First-principles data

## YZrFe8B2 (P6/mmm)
r²SCAN results
occupation n_4d per Y atom: 2.3
band center ε_4d − EF of occupied Y states: -2.45 eV
occupation n_4d per Zr atom: 3.0
band center ε_4d − EF of occupied Zr states: -2.66 eV
occupation n_3d per Fe atom: 6.7
band center ε_3d − EF of occupied Fe states: -2.62 eV

## Ca4PtAg (P4/mmm)
r²SCAN results
occupation n_5d per Pt atom: 9.6
band center ε_5d − EF of occupied Pt states: -3.18 eV
occupation n_4d per Ag atom: 9.9
band center ε_4d − EF of occupied Ag states: -5.39 eV

## Y2MgAu4In (P4/mmm)
r²SCAN results
occupation n_4d per Y atom: 2.4
band center ε_4d − EF of occupied Y states: -2.85 eV
occupation n_5d per Au atom: 9.6
band center ε_5d − EF of occupied Au states: -4.87 eV
occupation n_5s per In atom: 1.3
band center ε_5s − EF of occupied In states: -5.78 eV

## Sr2FeAlO6 (P4/mmm)
r²SCAN+U results
occupation n_3d per Fe atom: 5.6
band center ε_3d − EF of occupied Fe states: -5.76 eV
occupation n_3p per Al atom: 0.7
band center ε_3p − EF of occupied Al states: -3.83 eV
occupation n_2p per O atom: 5.1
band center ε_2p − EF of occupied O states: -2.31 eV

## Sr6PN2F3 (C2/m)
r²SCAN results
occupation n_3p per P atom: 5.0
P 3p-band center vs. VBM (occupied states): -0.69 eV
occupation n_2p per N atom: 4.9
N 2p-band center vs. VBM (occupied states): -0.62 eV
occupation n_2p per F atom: 5.8
F 2p-band center vs. VBM (occupied states): -5.93 eV

## Sc2CoCuC (P4/mmm)
r²SCAN results
occupation n_2p per C atom: 3.5
band center ε_2p − EF of occupied C states: -3.93 eV

## Fr2SeCl6 (Fm-3m)
r²SCAN+rVV10 results
occupation n_4p per Se atom: 3.0
occupation n_3p per Cl atom: 5.4
Cl 3p-band center vs. VBM (occupied states): -1.41 eV

## NbMn4Ga (F-43m)
r²SCAN results
occupation n_4p per Ga atom: 2.6
band center ε_4p − EF of occupied Ga states: -3.63 eV

## CeNi9Si4 (I4/mcm)
r²SCAN results
occupation n_5d per Ce atom: 2.5
band center ε_5d − EF of occupied Ce states: -3.13 eV
occupation n_4f per Ce atom: 1.1
band center ε_4f − EF of occupied Ce states: -0.55 eV
occupation n_3d per Ni atom: 8.9
band center ε_3d − EF of occupied Ni states: -2.28 eV

## Rb2PbO3 (Pnma)
r²SCAN results
occupation n_2p per O atom: 5.0
O 2p-band center vs. VBM (occupied states): -1.04 eV

## U2PtC2 (I4/mmm)
r²SCAN results
occupation n_6d per U atom: 2.6
occupation n_5f per U atom: 2.7
band center ε_5f − EF of occupied U states: -1.15 eV
occupation n_5d per Pt atom: 8.6
band center ε_5d − EF of occupied Pt states: -4.14 eV
occupation n_2p per C atom: 3.0

## Rb4BaMn3F12 (Im-3m)
r²SCAN+U results
occupation n_4p per Rb atom: 6.0
Rb 4p-band center vs. VBM (occupied states): -10.37 eV
occupation n_5p per Ba atom: 5.9
Ba 5p-band center vs. VBM (occupied states): -11.44 eV
occupation n_3d per Mn atom: 5.1
Mn 3d-band center vs. VBM (occupied states): -1.99 eV